Simulation summary

Calculations on an atomically thin sheet of GeSSe (in-plane εxx = εyy = -1.5%) with PBE yield a mean nearest-neighbor separation of 2.475 Å, a thickness t measured between outermost atomic centres of 2.933 Å, a shortest Ge–neighbor distance in the first coordination shell of 2.445 Å and a first-shell Ge bond distance (max.) of 2.533 Å.
Calculations on Zn4ZrP2As2 (space group P4/mmm) (+2% biaxial strain in the (001) plane, other dimensions held) with PBEsol yield a mean nearest-neighbor separation of 2.480 Å, a shortest Zn–neighbor distance in the first coordination shell of 2.367 Å and a first-shell Zn bond distance (max.) of 2.811 Å.
Calculations on InO2Rb3 (space group R-3c) (with the lattice vectors of Rb3AuO2) with PBE yield a mean nearest-neighbor separation of 2.446 Å and an In-site bond length averaged over the 2 nearest neighbours of 2.177 Å.
Calculations on Ag5AuIn2 (space group C222) (+1.6% uniaxial strain along [010], other dimensions held) with PBEsol yield a mean nearest-neighbor separation of 2.906 Å, a shortest Ag–neighbor distance in the first coordination shell of 2.906 Å and a first-shell Ag bond distance (max.) of 2.974 Å.